DFT results

| Compound | Space group | Case | Functional | Remark | Result |
|---|---|---|---|---|---|
| m-HfO$_{2}$ | - | Mg dopant on a Hf site, defects of charge -2 at 1 × 10²⁰ cm⁻³, no scattering by free electrons or holes | PBEsol (partly with r2SCAN force constants) + T-matrix and Boltzmann transport | the same calculation in r2SCAN missed its lab check on dopants that give free carriers; the host's anharmonic force constants fit less well than usual | mean phonon-defect scattering rate from the mass change alone (1.5 THz) 0.79 ns⁻¹; mean phonon-defect scattering rate from the mass change alone (2 THz) 2.4 ns⁻¹; mean phonon-defect scattering rate from the mass change alone (3 THz) 13 ns⁻¹; mean phonon-defect scattering rate from the mass change alone (4 THz) 38 ns⁻¹; mean phonon-defect scattering rate from the mass change alone (6 THz) 51 ns⁻¹; mean phonon-defect scattering rate from the mass change alone (8 THz) 19 ns⁻¹ |
| alpha-quartz SiO2 | P3221 | F on O's site next to F on O's site, charge -1, spin 1/2, about C1 symmetry, nucleus: F with 1 Si at 1.65 Å, part of the defect, 1.65 Å from the atom with the most spin | r2SCAN on HSE06 geometries | this charge is never the stable one; in a test radical the isotropic part was over 25% off the all-electron value | isotropic ¹⁹F hyperfine coupling a 19.0 MHz; axial ¹⁹F hyperfine coupling b (A∥ = a + 2b) 41.1 MHz |
| gas-phase EI fragmentation pathway InCl$_{2}$(OH$_{2}$) + e⁻ → InCl(OH$_{2}$) + Cl⁺ + 2e⁻ | - | - | PBE0-D3(BJ)//ωB97X-D3(BJ) | not checked against measurements | thermochemical threshold energy at 0 K 15.12 eV |
| wurtzite-type Al$_{0.67}$Sc$_{0.33}$N(0001) capacitor with Ir-terminated IrAl(001) electrodes at zero bias | - | t = 8 cation layers, ordered zigzag chains of minority cations, IrAl (CsCl type) strained to film, monodomain, abrupt interfaces | RPBE on r2SCAN+rVV10 geometries | not checked against measurements; the electrode is strained by up to 5.7% | out-of-plane electric field in the film (negative if it opposes the polarization) -2.4 MV/cm |
| cubic Ag | Fm-3m | Se replacing Ag at the peak of the γ-surface path for a 1/6[11-2] displacement on (111) | PBEsol on r2SCAN geometries | not checked against measurements | segregation energy (on the site nearest the fault plane, negative if bound) -0.102 eV |
| product-complex minimum on the gas-phase potential energy surface for Hf(CH$_{3}$CH$_{2}$NCH$_{3}$)$_{4}$ + SiH$_{3}$OH → Hf(CH$_{3}$CH$_{2}$NCH$_{3}$)$_{3}$(OSiH$_{3}$) + CH$_{3}$CH$_{2}$NHCH$_{3}$ | - | singlet; second reactant: a molecular model of a lone silanol, in its smallest model; surface modeled: silica | PBE0-D3(BJ)//ωB97X-D3(BJ) | not checked against measurements | enthalpy at 298 K relative to the separated reactants -150.2 kJ/mol |
| the gas-phase dissociation Mo(NtBu)2(NMe2)2 → Mo(NtBu)(NMe2)2 + NtBu | - | - | ωB97M-V//ωB97X-D3(BJ) | not checked against measurements; a ground state's spin is unsure | bond dissociation energy at 0 K 4.69 eV |
| the gas-phase dissociation HfCpCl⁻ → HfCl + Cp⁻ | - | - | ωB97M-V//ωB97X-D3(BJ) | not checked against measurements | dissociation energy at 0 K 3.46 eV |
| In-Ga-O in the amorphous phase (In:Ga at. ratio 1:5) | - | Ga atom (neighbours O at 1.80, 1.83, 1.88 and 1.89 Å; nearest metal Ga at 3.05 Å; 4.66 Å from the defect) at an O vacancy (charge +1; the missing O was bonded to 3 Ga; nearest metals Ga at 1.8 Å, Ga at 1.8 Å, Ga at 2.1 Å, Ga at 3.6 Å and Ga at 3.7 Å) | LAK on r2SCAN geometries | a learned potential made the glass; this form is never the stable one in HSE06 | net s spin on the atom (in its PAW sphere) 0.004 electrons; net p spin on the atom (in its PAW sphere) 0.003 electrons; net d spin on the atom (in its PAW sphere) 0.001 electrons |
| amorphous mixed oxide of indium, gallium and zinc in the atomic proportions 3:1:1 | - | In atom (neighbours O at 2.07, 2.08, 2.13, 2.15 and 2.15 Å; nearest metal In at 3.16 Å), pristine, quenched model 4 | LAK ΔSCF on r2SCAN geometries | not checked against measurements; a learned potential made the glass | core-level In 3d binding-energy shift (relative to its element's mean in the defect-free film) 0.36 eV |
| rhombohedral GaInZnO$_{4}$ | R3m | Er dopant on an In site | HSE | this charge state isn't settled | distance from the Er atom to its nearest neighbour, O (charge 0) 2.24 Å; displacement of the Er atom from the lattice site (charge 0) 0.15 Å |
| gas-phase dissociative electron attachment e⁻ + BMe2(OCH2CF3) → BMe2 + OCH2CF3⁻ | - | - | r2SCAN-D4//ωB97X-D3(BJ) | not checked against measurements | thermochemical threshold energy at 0 K 3.19 eV |
| diamond cubic Si | - | interstitial Na atom complexed with a substitutional B dopant, charge 0, C3v symmetry, atom: the defect's Na, with 1 B and 9 Si as neighbours | r²SCAN | - | single-atom (Einstein) wavenumber (stiffest axis, with all other atoms held) 342 cm-1; single-atom (Einstein) wavenumber (middle axis, with all other atoms held) 341 cm-1; single-atom (Einstein) wavenumber (softest axis, with all other atoms held) 329 cm-1 |
| interstitial O in amorphous In2O3 | - | at a site where it rests at charge 0 as a peroxide ion, with O bonded to In at 2.13 Å, In at 2.21 Å, and O bonded to In at 2.18 Å, In at 2.28 Å, Fermi level at the conduction band minimum, against ½O2 | DD-PBE0 | a learned potential made the glass; not checked against measurements, and a related check on crystals missed; a single hole may be bound too weakly; one site in one model | formation energy (charge -1) 0.54 eV |
| the reaction CoCp(CO)2(g) + 2 SiH4(g) → CoSi2(s) + 5/2 C2H2(g) + 2 CO(g) + 4 H2(g) | - | - | ωB97M-V with measured sublimation enthalpies and rev-vdW-DF2's formation energy of the solid | this method missed its lab check | reaction enthalpy at 298 K 2.93 eV |
| the reaction Ru(PF2)2(PF3)* → Ru(PF2)(PF3)* + PF2* on Ru(0001) | - | - | harmonic transition-state theory on r2SCAN+rVV10//rev-vdW-DF2 | the same calculation in rev-vdW-DF2 missed its lab check on barriers; a ligand is bound by another atom than usual | log10 of the forward rate constant in s⁻¹ (200 °C) 2.8; log10 of the forward rate constant in s⁻¹ (300 °C) 4.6; log10 of the forward rate constant in s⁻¹ (400 °C) 5.9 |